Calculated properties

Within SevenNet-l3i5+D3(BJ) (machine-learned potential), Zn3In2Te6 (P3m1) is found to have a bulk elastic modulus of 39 GPa. Within DFT-PBEsol, LaSnPb$_2$ (P4/mmm) (remark: doubtful) is found to have an avg. Fermi velocity v$_F$ of 5.430 10⁵ m/s. wurtzite GaAs (P6$_3$mc) (uniaxial strain ∥ [1$\bar{1}$00]: -2.4%) was studied in DFT (LDA), where its E$_{strain}$ equals 5.051 meV per atom and its uniaxial stress σ (positive in tension) equals -2.962 GPa. Within DFT-PBE, S (Pm$\bar{3}$m) (uniaxial strain ∥ [111]: +1.5%) is found to have an electronic density of states near the Fermi level (within about 0.2 eV) of 0.474 states/eV per atom and an avg. Fermi velocity v$_F$ of 14.67 10⁵ m/s. Within HSE06@PBE, InAl$_5$P$_6$ (Cm) (using the GaAl$_5$P$_6$ cell parameters) is found to have a computed bandgap of 2.49 eV. Within DFT (LDA), ordered GaP$_{0.5}$As$_{0.5}$ (P$\bar{4}$m2) (using the In$_2$PAs cell parameters) is found to have a bulk elastic modulus of 27 GPa. Pt$_3$NiGe$_2$Si$_2$ (Pm) (under biaxial strain of -3% in the (001) plane) was studied in DFT-PBEsol, where its d$_{max}$ from Pt to its first coordination shell equals 2.963 Å and its (001) out-of-plane strain equals 3.608 %. YbCrMnBi$_2$ (P3m1) (under biaxial strain of +3% in the (0001) plane) was studied in PET-OMat-S (machine-learned potential) (remark: doubtful: it relaxed to a cell whose proportions differ from the given one's by over 8%), where its atomic volume equals 26.6 Å3/atom. Within DFT-r2SCAN, In3AlB2N6 (Cm) is found to have a crystallographic density D$_x$ of 5.922 g cm⁻³, a mean nearest-neighbour (NN) spacing of 1.740 Å, a length of lattice vector a of 12.05 Å, a length of lattice vector b of 3.165 Å, a lattice parameter c of 7.236 Å and an angle between the a and c axes of the conventional cell of 104.3 deg. CoNi$_3$GeSi$_3$ (Pm) (under biaxial strain of +1% in the (001) plane) was studied in DFT-PBEsol, where its atomic volume equals 12.2 Å3/atom. Within mBJ, Ca$_3$HfTiO$_7$ (I4mm) is found to have a directional harmonic mean hole mass ⟨1/m$_h$*⟩⁻¹ of 1.633 m_0. Ta$_3$Mo$_5$ (Pmmm) (under biaxial strain of -3% in the (010) plane) was studied in EAM (force field), where its E$_{strain}$ equals 39.67 meV per atom and its average of the two in-plane principal stresses (tension taken as positive) equals -13.67 GPa.